DFT results

When Er1 Mo1 Na1 O8 W1 [I-4] is calculated with DFT (r2SCAN), the average Na Bader charge is 0.90 e, the average Er Bader charge is 2.32 e, the average W Bader charge is 3.02 e, the average Mo Bader charge is 2.77 e and the average O Bader charge is -1.13 e.